Calculated properties

| formula | space group | theory | average volume per atom [Å³/atom] |
|---|---|---|---|
| Li5Ca | P6/mmm | r2SCAN | 25 |
| Sr3HfF10 | Pmmm | PBE | 14 |
| GaInSb2 | P3m1 | PBEsol | 32 |
| CuLiCl2 | R-3m | PBE | 17 |